First-principles data

Task: estimate the RPBE result for Rh self-diffusion along the Σ11 (113)[1-10] symmetric tilt grain boundary in fcc Rh (remark: the same calculation in r2SCAN missed its lab check).
Answer: activation energy for Rh vacancy migration along [1-10] 0.72 eV, activation energy for Rh vacancy migration along [33-2] 1.57 eV, energy barrier for migration of rhodium self-interstitials parallel to [1-10] 0.61 eV and energy barrier for migration of rhodium self-interstitials parallel to [33-2] 0.85 eV